DFT results

formula, case, method, remark, apparent barrier (transition state vs. separated reactants) [eV], activation barrier relative to the adsorbed state [eV]
amorphous SiO2 surface bearing 4.1 OH groups per nm², "reaction O-H* + Hf(NMe2)4 → O-Hf(NMe2)3* + HNMe2 (Hf(NMe2)4 = tetrakis(dimethylamido)hafnium) at a full inhibitor layer of dichlorodimethylsilane (bound by SiMe2Cl2 + H* → SiC2H6Cl* + HCl; 2.8 per nm²), simulation cell cross-section 1.45 nm²", ωB97M-V//r²SCAN+rVV10, "not checked against measurements; from a constrained structure, not a true saddle; one patch of a glass that a learned potential made; the slab has a lower form", -0.68, 0.08